Calculated properties

r2SCAN gives Li₂Ca₁₃Ge₁₈N₃₂ in #5 a cell volume per atom of 13 Å3/atom.
HSE06+D3 predicts that Al2GeSe2 in P-3m1 has a heat of formation of -0.6 eV per atom.
r2SCAN predicts that the ZnBeSe₂(120) surface in #33 has a specific surface energy of 0.4 J/m2.
r²SCAN+rVV10 gives PdTe3 in P63mc a cell volume per atom of 27 Å3/atom.
r2SCAN gives Tl2Mg12Cd4InAlSe18 in P1 a calculated bandgap energy of 1.7 eV.
r2SCAN gives BaGaThTaN₃ in #63 a cell volume per atom of 18 Å3/atom.
PBEsol predicts that Ba₂Y₂(CN₂)₅ in #12 has a D_calc of 3.80 g/cm³ and a decomposition energy (negative if stable) of 32 meV atom⁻¹.
r2SCAN predicts that YScGa₃ in #63 has a modulus of elasticity in shear of 59 GPa and an elastic modulus (E) of 143 GPa.